Simulation summary

Hf0.5Zr0.5O2 in the tetragonal P42/nmc structure with Mg replacing 3.12% of the cations, charge-balanced by vacancies on 1.56% of the O sites, epitaxial constraint: polar phase (111), biaxial strain -2%, orientation of lowest energy for this phase, 1 SQS, Zr16Hf15MgO63 by r²SCAN+rVV10 (remark: the tetragonal cell is distorted, and is tetragonal only on average) => average Bader charge of Mg 1.77 e, average Bader charge of Hf 2.73 e, average Bader charge of Zr 2.69 e, average Bader charge of O -1.36 e